{"formula": "O-vacancy defect near the interface of an amorphous Al2O3 film on amorphous InGaZn4O7", "case": "a-InGaZn4O7 side, 5.0 Å from interface 1, local coordination 1 Ga + 3 Zn", "xc": "TASK", "remark": "one site in one model; a metastable level in HSE06; the glass itself may hold the carrier; includes a wider rearrangement of the stack; a lower structure may be missing; the same calculation in HSE06 missed its lab check", "transition level above valence band of amorphous InGaZn4O7 (+2/+1) [eV]": 1.55}
{"formula": "Zn vacancy with extra H near the interface of a-HfO2 deposited on a-InGaZn4O7", "case": "distance from interface 1 into the amorphous InGaZn4O7: 2.2 Å", "xc": "r2SCAN", "remark": "one site in one model; the glass itself may hold the carrier; the passivant doesn't stay bonded at the defect; the defect moves or rebonds away from this site; includes a wider rearrangement of the stack; its depth differs with its charge; the same calculation in HSE06 missed its lab check", "transition level above valence band of amorphous InGaZn4O7 (+2/-1) [eV]": 0.40}